According to r2SCAN shifted to the HSE06 gap, olivine Mg2GeO4 has an onset of direct absorption at 1 per μm of 5.57 eV, a theoretical onset above band gap of 0.10 eV, an onset of direct absorption at 10 per μm of 6.18 eV, a direct absorption at 589 nm of 0.00 per μm and an efficiency of an ideal solar cell 0.5 μm thick by direct absorption of 0.0 %.
According to r2SCAN shifted to the HSE06 gap, Rb2PbF6 (space group P-3m1) has an onset of direct absorption at 1 per μm of 5.79 eV, a theoretical onset above band gap of 0.14 eV, an onset of direct absorption at 10 per μm of 6.12 eV, a direct absorption at 589 nm of 0.00 per μm and an efficiency of an ideal solar cell 0.5 μm thick by direct absorption of 0.0 %.
At the r2SCAN+U shifted to the HSE06 gap level, BaZnTiF7 (space group P21/c) shows an onset of direct absorption at 1 per μm of 6.64 eV, a theoretical onset above band gap of 3.22 eV, an onset of direct absorption at 10 per μm of 7.98 eV, a direct absorption at 589 nm of 0.00 per μm and an efficiency of an ideal solar cell 0.5 μm thick by direct absorption of 0.3 %.
At the r2SCAN shifted to the HSE06 gap level, Sr2YTaO6 (space group I4/m) shows an onset of direct absorption at 1 per μm of 5.62 eV, a theoretical onset above band gap of 0.15 eV, an onset of direct absorption at 10 per μm of 5.86 eV, a direct absorption at 589 nm of 0.00 per μm and an efficiency of an ideal solar cell 0.5 μm thick by direct absorption of 0.0 %.
According to r2SCAN+U shifted to the HSE06 gap, Ba2AlV2F11 (space group P3_2) has an onset of direct absorption at 1 per μm of 5.21 eV, a theoretical onset above band gap of 1.40 eV, an onset of direct absorption at 10 per μm of 9.50 eV, a direct absorption at 589 nm of 0.00 per μm and an efficiency of an ideal solar cell 0.5 μm thick by direct absorption of 0.0 %.
At the r2SCAN+rVV10 shifted to the HSE06 gap level, CsK(OH)I (space group P2_1/m) shows an onset of direct absorption at 1 per μm of 4.75 eV, a theoretical onset above band gap of 0.14 eV, an onset of direct absorption at 10 per μm of 5.66 eV, a direct absorption at 589 nm of 0.00 per μm and an efficiency of an ideal solar cell 0.5 μm thick by direct absorption of 0.0 %.
According to r2SCAN+rVV10 shifted to the HSE06 gap, C19H17NS (space group P-1) has an onset of direct absorption at 1 per μm of 4.83 eV, a theoretical onset above band gap of 0.09 eV, an onset of direct absorption at 10 per μm of 5.26 eV, a direct absorption at 589 nm of 0.00 per μm and an efficiency of an ideal solar cell 0.5 μm thick by direct absorption of 0.0 %.
At the r2SCAN shifted to the HSE06 gap level, Y2Be2GeO7 (space group P-42_1m) shows an onset of direct absorption at 1 per μm of 6.46 eV, a theoretical onset above band gap of 0.01 eV, an onset of direct absorption at 10 per μm of 7.19 eV, a direct absorption at 589 nm of 0.00 per μm and an efficiency of an ideal solar cell 0.5 μm thick by direct absorption of 0.0 %.
According to r2SCAN+rVV10 shifted to the HSE06 gap, C5H4O2N4 (space group P-1) has an onset of direct absorption at 1 per μm of 4.23 eV, a theoretical onset above band gap of 0.03 eV, an onset of direct absorption at 10 per μm of 4.45 eV, a direct absorption at 589 nm of 0.00 per μm and an efficiency of an ideal solar cell 0.5 μm thick by direct absorption of 0.0 %.
At the r2SCAN+rVV10 shifted to the HSE06 gap level, Ca2Mg(NO3)6·12H2O (space group R-3) shows an onset of direct absorption at 1 per μm of 5.83 eV, a theoretical onset above band gap of 0.00 eV, an onset of direct absorption at 10 per μm of 6.75 eV, a direct absorption at 589 nm of 0.00 per μm and an efficiency of an ideal solar cell 0.5 μm thick by direct absorption of 0.0 %.
According to r2SCAN+rVV10 shifted to the HSE06 gap, C3HF6KO4S2 (space group C2/c) has an onset of direct absorption at 1 per μm of 6.65 eV, a theoretical onset above band gap of 0.07 eV, an onset of direct absorption at 10 per μm of 6.69 eV, a direct absorption at 589 nm of 0.00 per μm and an efficiency of an ideal solar cell 0.5 μm thick by direct absorption of 0.0 %.
According to r2SCAN shifted to the HSE06 gap, Li5GaGe2O8 (space group P2_1) has an onset of direct absorption at 1 per μm of 5.19 eV, a theoretical onset above band gap of 0.15 eV, an onset of direct absorption at 10 per μm of 6.11 eV, a direct absorption at 589 nm of 0.00 per μm and an efficiency of an ideal solar cell 0.5 μm thick by direct absorption of 0.0 %.
At the r2SCAN+rVV10 shifted to the HSE06 gap level, KCuInCl6 (space group C2) shows an onset of direct absorption at 1 per μm of 3.09 eV, a theoretical onset above band gap of 0.16 eV, an onset of direct absorption at 10 per μm of 3.98 eV, a direct absorption at 589 nm of 0.00 per μm and an efficiency of an ideal solar cell 0.5 μm thick by direct absorption of 1.4 %.
At the r2SCAN+rVV10 shifted to the HSE06 gap level, C26H39Cl2N2O4Sc (space group C2) shows an onset of direct absorption at 1 per μm of 4.43 eV, a theoretical onset above band gap of 0.17 eV, an onset of direct absorption at 10 per μm of 4.48 eV, a direct absorption at 589 nm of 0.00 per μm and an efficiency of an ideal solar cell 0.5 μm thick by direct absorption of 0.0 %.
At the r2SCAN shifted to the HSE06 gap level, Y4GeO8 (space group Pnma) shows an onset of direct absorption at 1 per μm of 5.71 eV, a theoretical onset above band gap of 0.70 eV, an onset of direct absorption at 10 per μm of 6.44 eV, a direct absorption at 589 nm of 0.00 per μm and an efficiency of an ideal solar cell 0.5 μm thick by direct absorption of 0.0 %.
According to r2SCAN shifted to the HSE06 gap with spin–orbit coupling, Li2TlBiCl6 (space group R-3) has an onset of direct absorption at 1 per μm of 3.10 eV, a theoretical onset above band gap of 0.03 eV, an onset of direct absorption at 10 per μm of 3.63 eV, a direct absorption at 589 nm of 0.00 per μm and an efficiency of an ideal solar cell 0.5 μm thick by direct absorption of 3.4 %.